{"compound": "gas-phase reaction Ru(C2H5)Cp(CO)2 + Si(OH)(NH2)3 → Ru(OSi(NH2)3)Cp(CO)2 + C2H6", "system": "second reactant: a molecular model of a silanol on nitride; surface modeled: silicon nitride", "method": "PW6B95-D3(BJ)//ωB97X-D3(BJ)", "remark": "not checked against measurements; another of the model's groups binds in the highest saddle, which may lie too low", "enthalpy of the singlet transition state relative to the separated reactants at 298 K [kJ mol⁻¹]": 152.7}
{"compound": "amorphous oxide of In and Zn in the atomic ratio 1:5", "system": "Zn atom (neighbours O at 1.92, 2.01 and 2.03 Å; H at 1.66 Å; nearest metal Zn at 2.94 Å; 1.66 Å from the defect) at interstitial H (charge -1; as H on metal; nearest metals Zn at 1.7 Å, Zn at 1.8 Å, Zn at 2.2 Å, Zn at 2.7 Å and Zn at 2.7 Å)", "method": "r2SCAN ΔSCF", "remark": "not checked against measurements; a learned potential made the glass; usually not the lowest form at this charge; without the cell's charged background, about 0.2 eV higher per unit of positive charge", "Zn 2p core-level shift (CLS) from the mean Zn binding energy in the pristine film [eV]": 0.04}